Simulation summary

DFT-r2SCAN predicts that SrAg₂GeSe₄ in I222 has a net magnetization of 0.0 μ_B/atom.